crystal; space group; functional; remark; result
BeZnS₂; No. 160; LDA; -; calculated lowest direct band-gap energy E_dir 3.112 eV
Ga₂Al₂N₃Sb; No. 6; LDA; doubtful: it includes the strain energy of another functional's geometry; formation energy -0.7 eV/atom